First-principles data

Q: What does HSE06@PBE give for K2Zn3Te4 [P-43m] (pressurized to 1 GPa)?
A: The calculated band gap is 1.50 eV.